Simulation summary

Mo diffusion within the Σ5 symmetric tilt grain boundary with (310) boundary plane and [001] tilt axis in fcc Rh by RPBE (remark: the same calculation in r2SCAN missed its lab check) => energy of the segregated solute minus that at its most stable site in bulk Rh -0.18 eV
in-plane Ti diffusion at the Rh(111)/TiN(111) coincidence interface (N-terminated TiN), coincidence-site match of 16:13 surface cells, θ = 13.9°, TiN strain -0.4%, -0.4% by DFT (r2SCAN) (remark: this method missed its lab check; an idealized interface) => energy of the segregated solute minus that at its most stable site in bulk Rh -1.24 eV
interfacial diffusion of C at the Rh(111)/TaN(0001) coincidence interface with N-terminated WC-type TaN, coincidence-site match of 16:13 surface cells, θ = 13.9°, TaN strain 1.5%, 1.5% by DFT (r2SCAN) (remark: this method missed its lab check; an idealized interface) => energy of the segregated solute minus that at its most stable site in bulk Rh -0.28 eV
interphase-boundary diffusion of P along coincidence-matched Rh(111)/β-Si₃N₄(0001), coincidence-site match of 25:3 surface cells, θ = 30°, Si₃N₄ strain 2%, 2% by RPBE (remark: the same calculation in r2SCAN missed its lab check; an idealized interface) => energy of the segregated solute minus that at its most stable site in bulk Rh -1.75 eV